First-principles data

Crystal; Symmetry; Theory; Average electron effective mass [mₑ]
C₁₃H₁₈N₄O₃; C2/c; r2SCAN+rVV10; 5.10
Sn₂Ni₂BaO₇; I4/mmm; r2SCAN+U; 0.31
LaN; Pmmn; r²SCAN; 0.38
C₁₆H₁₄N₂O₂S; P-1; r2SCAN+rVV10; 15.00
AcCe₂Cs₃Te₆; C2/m; r2SCAN+rVV10; 32.00
C5H4CdN2O5; P21/c; r2SCAN+rVV10; 3.80
W₃HfTl₂O₁₂; R-3m; r²SCAN; 1.50
TiS₂Cl₂; C2/m; r2SCAN+rVV10; 4.00